Computed values

the transition state in the aqueous cleavage of the Si-Si bond of SiH(SiH3)2-SiH3 (a cluster model of silicon) by HF, 6 further explicit waters, etchant at 1 mol/L, direct path with no adduct; at this point: Si-F forms, Si-Si breaks and H transfer by B3LYP-D4/C-PCM => silicon–silicon separation along the bond to the leaving group 3.524 Å, modulus of the imaginary frequency ωi 185 cm⁻¹, d(Si–F) of the forming bond 1.680 Å, ∠(incoming group···central atom–leaving group) 175 degrees
third transition state in the aqueous cleavage of the Si-Si bond of SiH2-SiH2 in the ring SiH2(SiH2)5 (a cluster model of amorphous silicon) by HF2⁻, 3 further explicit waters, etchant at 1 mol/L, associative path; at this point: 2 H transfers by B3LYP-D4/C-PCM => silicon–silicon separation along the bond to the leaving group 3.501 Å, modulus of the imaginary frequency ωi 975 cm⁻¹
the first transition state in the aqueous cleavage of the Si-Si bond of SiH3-SiH3 (a cluster model of silicon) by HF, 6 further explicit waters, etchant at 1 mol/L, associative path; at this point: Si-F forms by B3LYP-D4/C-PCM => silicon–silicon separation along the bond to the leaving group 2.338 Å, modulus of the imaginary frequency ωi 86 cm⁻¹, d(Si–F) of the forming bond 2.251 Å, ∠(incoming group···central atom–leaving group) 77 degrees
intermediate in the aqueous oxidation of the Si-Si bond of Si(OH)-Si at a corner of a ten-atom cage cut from silicon and capped with H, as on a (111) face (a cluster model of silicon) by H2O2 with HCl, 3 further explicit waters, etchant at 1 mol/L, its parts already together, multistep oxidation; at this point: adduct by B3LYP-D4/C-PCM => silicon–silicon separation along the bond to the leaving group 2.353 Å